Simulation summary

When substitutional chromium on the titanium site (6-fold site) in η-carbide-type Ti4Cu2O (1 in 16) is calculated with HSE, the density of states within about 0.4 eV of the Fermi energy is 0.389 states/eV per atom, the spin polarization P close to the Fermi level is 9.32 %, the M_tot per cell is 12.61 μB and the largest local spin magnetic moment μ_spin is 3.486 μB.

We ran OFR2 on a neutral copper-site vacancy in As4 Ca3 Cu2 Ni2 (P-3m1, #164) (33-atom cell) and found that its density of states within about 0.4 eV of the Fermi energy is 0.430 states/eV per atom.